cubic LaAgAu$_{2}$ [No. 225] was studied in r2SCAN, where its La 5d projected DOS at the Fermi level (states/eV per La atom) equals 0.74, its La 4f projected DOS at the Fermi level (states/eV per La atom) equals 0.079, its Ag 4d projected DOS at the Fermi level (states/eV per Ag atom) equals 0.027 and its Au 5d projected DOS at the Fermi level (states/eV per Au atom) equals 0.033.
Within r2SCAN+rVV10, tetragonal CoRuS$_{2}$ [No. 115] is found to have a Co 3d projected DOS at the Fermi level (states/eV per Co atom) of 0.41, a Ru 4d projected DOS at the Fermi level (states/eV per Ru atom) of 0.39 and a S 3p projected DOS at the Fermi level (states/eV per S atom) of 0.21.
monoclinic Ba$_{4}$PdIn [No. 15] was studied in r2SCAN, where its Ba 5d projected DOS at the Fermi level (states/eV per Ba atom) equals 0.63, its Pd 4d projected DOS at the Fermi level (states/eV per Pd atom) equals 0.048, its In 5s projected DOS at the Fermi level (states/eV per In atom) equals 0.019 and its In 5p projected DOS at the Fermi level (states/eV per In atom) equals 0.57.
Within r2SCAN, monoclinic ordered SrSn$_{0.5}$Ge$_{0.5}$ [No. 11] is found to have a Sr 4d projected DOS at the Fermi level (states/eV per Sr atom) of 0.36, a Sn 5s projected DOS at the Fermi level (states/eV per Sn atom) of 0.030, a Sn 5p projected DOS at the Fermi level (states/eV per Sn atom) of 0.20, a Ge 4s projected DOS at the Fermi level (states/eV per Ge atom) of 0.032 and a Ge 4p projected DOS at the Fermi level (states/eV per Ge atom) of 0.21.
Within r2SCAN, cubic NiH (nickel hydride) [No. 225] is found to have a Ni 3d projected DOS at the Fermi level (states/eV per Ni atom) of 0.63 and a H 1s projected DOS at the Fermi level (states/eV per H atom) of 0.059.
tetragonal TiTaCuAu [No. 99] was studied in r2SCAN, where its Ti 3d projected DOS at the Fermi level (states/eV per Ti atom) equals 0.54, its Ta 5d projected DOS at the Fermi level (states/eV per Ta atom) equals 0.71, its Cu 3d projected DOS at the Fermi level (states/eV per Cu atom) equals 0.077 and its Au 5d projected DOS at the Fermi level (states/eV per Au atom) equals 0.043.
tetragonal Nb$_{2}$CoPd [No. 123] was studied in r2SCAN, where its Nb 4d projected DOS at the Fermi level (states/eV per Nb atom) equals 0.91, its Co 3d projected DOS at the Fermi level (states/eV per Co atom) equals 0.36 and its Pd 4d projected DOS at the Fermi level (states/eV per Pd atom) equals 0.16.
Zr2MoRu5B2 [P4/mbm] was studied in r2SCAN, where its Zr 4d projected DOS at the Fermi level (states/eV per Zr atom) equals 0.33, its Mo 4d projected DOS at the Fermi level (states/eV per Mo atom) equals 0.71, its Ru 4d projected DOS at the Fermi level (states/eV per Ru atom) equals 0.22 and its B 2p projected DOS at the Fermi level (states/eV per B atom) equals 0.056.
Within r2SCAN, hexagonal Zr$_{3}$Rh$_{2}$IrZn$_{3}$ [No. 189] is found to have a Zr 4d projected DOS at the Fermi level (states/eV per Zr atom) of 1.09, a Rh 4d projected DOS at the Fermi level (states/eV per Rh atom) of 0.32, an Ir 5d projected DOS at the Fermi level (states/eV per Ir atom) of 0.60 and a Zn 3d projected DOS at the Fermi level (states/eV per Zn atom) of 0.014.
Within r2SCAN, cubic La$_{6}$Pt$_{13}$Zn$_{4}$ [No. 229] is found to have a La 5d projected DOS at the Fermi level (states/eV per La atom) of 0.61, a La 4f projected DOS at the Fermi level (states/eV per La atom) of 0.050, a Pt 5d projected DOS at the Fermi level (states/eV per Pt atom) of 0.18 and a Zn 3d projected DOS at the Fermi level (states/eV per Zn atom) of 0.008.
Within r2SCAN, Mg4Rh7Ge6 [Im-3m] is found to have a Rh 4d projected DOS at the Fermi level (states/eV per Rh atom) of 0.47, a Ge 4s projected DOS at the Fermi level (states/eV per Ge atom) of 0.032 and a Ge 4p projected DOS at the Fermi level (states/eV per Ge atom) of 0.40.
tetragonal Hf$_{3}$FeAl$_{12}$ [No. 123] was studied in r2SCAN, where its Hf 5d projected DOS at the Fermi level (states/eV per Hf atom) equals 0.57, its Fe 3d projected DOS at the Fermi level (states/eV per Fe atom) equals 0.52 and its Al 3p projected DOS at the Fermi level (states/eV per Al atom) equals 0.14.
tetragonal Pt$_{5}$CdGe [No. 123] was studied in r2SCAN, where its Pt 5d projected DOS at the Fermi level (states/eV per Pt atom) equals 0.62, its Cd 4d projected DOS at the Fermi level (states/eV per Cd atom) equals 0.027, its Ge 4s projected DOS at the Fermi level (states/eV per Ge atom) equals 0.065 and its Ge 4p projected DOS at the Fermi level (states/eV per Ge atom) equals 0.37.
tetragonal HfTiAuIn [No. 99] was studied in r2SCAN, where its Hf 5d projected DOS at the Fermi level (states/eV per Hf atom) equals 1.17, its Ti 3d projected DOS at the Fermi level (states/eV per Ti atom) equals 1.09, its Au 5d projected DOS at the Fermi level (states/eV per Au atom) equals 0.13, its In 5s projected DOS at the Fermi level (states/eV per In atom) equals 0.016 and its In 5p projected DOS at the Fermi level (states/eV per In atom) equals 0.17.
Within r2SCAN, ZrTi2B6 [P6/mmm] is found to have a Zr 4d projected DOS at the Fermi level (states/eV per Zr atom) of 0.17, a Ti 3d projected DOS at the Fermi level (states/eV per Ti atom) of 0.32 and a B 2p projected DOS at the Fermi level (states/eV per B atom) of 0.030.
Within r2SCAN, orthorhombic HfFe$_{6}$Ga$_{6}$ [No. 71] is found to have a Hf 5d projected DOS at the Fermi level (states/eV per Hf atom) of 0.59, a Fe 3d projected DOS at the Fermi level (states/eV per Fe atom) of 0.43, a Ga 4s projected DOS at the Fermi level (states/eV per Ga atom) of 0.033 and a Ga 4p projected DOS at the Fermi level (states/eV per Ga atom) of 0.20.
Within r2SCAN, tetragonal ordered Hf$_{0.5}$Ti$_{1.5}$Sb [No. 107] is found to have a Hf 5d projected DOS at the Fermi level (states/eV per Hf atom) of 0.52, a Ti 3d projected DOS at the Fermi level (states/eV per Ti atom) of 1.06, a Sb 5s projected DOS at the Fermi level (states/eV per Sb atom) of 0.004 and a Sb 5p projected DOS at the Fermi level (states/eV per Sb atom) of 0.061.
monoclinic Ba$_{3}$Ir$_{2}$Sn$_{4}$ [No. 12] was studied in r2SCAN, where its Ba 5d projected DOS at the Fermi level (states/eV per Ba atom) equals 0.55, its Ir 5d projected DOS at the Fermi level (states/eV per Ir atom) equals 0.53, its Sn 5s projected DOS at the Fermi level (states/eV per Sn atom) equals 0.041 and its Sn 5p projected DOS at the Fermi level (states/eV per Sn atom) equals 0.40.
ThSi2-type plutonium disilicide was studied in r2SCAN, where its Pu 6d projected DOS at the Fermi level (states/eV per Pu atom) equals 0.21, its Pu 5f projected DOS at the Fermi level (states/eV per Pu atom) equals 0.97 and its Si 3p projected DOS at the Fermi level (states/eV per Si atom) equals 0.084.
DyIr3B2 [P6/mmm, #191] was studied in r2SCAN, where its Dy 5d projected DOS at the Fermi level (states/eV per Dy atom) equals 0.17, its Ir 5d projected DOS at the Fermi level (states/eV per Ir atom) equals 0.34 and its B 2p projected DOS at the Fermi level (states/eV per B atom) equals 0.13.
Within r2SCAN+U, orthorhombic Zn$_{5}$MnO$_{4}$(BO$_{3}$)$_{2}$ [No. 26] is found to have a Zn 3d projected DOS at the Fermi level (states/eV per Zn atom) of 0.042, a Mn 3d projected DOS at the Fermi level (states/eV per Mn atom) of 0.47, a B 2p projected DOS at the Fermi level (states/eV per B atom) of 0.007 and an O 2p projected DOS at the Fermi level (states/eV per O atom) of 0.12.
Within r2SCAN, orthorhombic HfPd$_{6}$Al$_{5}$ [No. 71] is found to have a Hf 5d projected DOS at the Fermi level (states/eV per Hf atom) of 0.82, a Pd 4d projected DOS at the Fermi level (states/eV per Pd atom) of 0.20 and an Al 3p projected DOS at the Fermi level (states/eV per Al atom) of 0.30.
Within r2SCAN, tetragonal Mg$_{4}$Ag [No. 139] is found to have an Ag 4d projected DOS at the Fermi level (states/eV per Ag atom) of 0.024.
tetragonal Hf$_{2}$Ni$_{2}$Rh$_{4}$B [No. 139] was studied in r2SCAN, where its Hf 5d projected DOS at the Fermi level (states/eV per Hf atom) equals 0.079, its Ni 3d projected DOS at the Fermi level (states/eV per Ni atom) equals 0.96, its Rh 4d projected DOS at the Fermi level (states/eV per Rh atom) equals 0.61 and its B 2p projected DOS at the Fermi level (states/eV per B atom) equals 0.074.
2H-niobium diselenide was studied in r2SCAN+rVV10, where its Nb 4d projected DOS at the Fermi level (states/eV per Nb atom) equals 0.74 and its Se 4p projected DOS at the Fermi level (states/eV per Se atom) equals 0.099.
Within r2SCAN+U+rVV10, Mn2AuBr8 [C2/m] is found to have a Mn 3d projected DOS at the Fermi level (states/eV per Mn atom) of 0.28, an Au 5d projected DOS at the Fermi level (states/eV per Au atom) of 0.018 and a Br 4p projected DOS at the Fermi level (states/eV per Br atom) of 0.23.
cubic BaCu$_{3}$S$_{3}$ [No. 223] was studied in r2SCAN, where its Ba 5d projected DOS at the Fermi level (states/eV per Ba atom) equals 0.015, its Cu 3d projected DOS at the Fermi level (states/eV per Cu atom) equals 0.27 and its S 3p projected DOS at the Fermi level (states/eV per S atom) equals 0.38.
Within r2SCAN, Fe4RuAl5 [P4/mmm] is found to have a Fe 3d projected DOS at the Fermi level (states/eV per Fe atom) of 0.49, a Ru 4d projected DOS at the Fermi level (states/eV per Ru atom) of 0.44 and an Al 3p projected DOS at the Fermi level (states/eV per Al atom) of 0.14.
Within r2SCAN, tetragonal CsCu$_{4}$S$_{3}$ [No. 123] is found to have a Cu 3d projected DOS at the Fermi level (states/eV per Cu atom) of 0.46 and a S 3p projected DOS at the Fermi level (states/eV per S atom) of 0.63.
Within r2SCAN, rhombohedral Mg$_{2}$Pd$_{3}$Si [No. 166] is found to have a Pd 4d projected DOS at the Fermi level (states/eV per Pd atom) of 0.12 and a Si 3p projected DOS at the Fermi level (states/eV per Si atom) of 0.29.
monoclinic Y$_{2}$Mn$_{4}$Zn$_{3}$C$_{3}$ [No. 15] was studied in r2SCAN, where its Y 4d projected DOS at the Fermi level (states/eV per Y atom) equals 0.40, its Mn 3d projected DOS at the Fermi level (states/eV per Mn atom) equals 0.52, its Zn 3d projected DOS at the Fermi level (states/eV per Zn atom) equals 0.007 and its C 2p projected DOS at the Fermi level (states/eV per C atom) equals 0.20.
cubic Mg$_{3}$W$_{2}$Al$_{18}$ [No. 227] was studied in r2SCAN, where its W 5d projected DOS at the Fermi level (states/eV per W atom) equals 0.42 and its Al 3p projected DOS at the Fermi level (states/eV per Al atom) equals 0.12.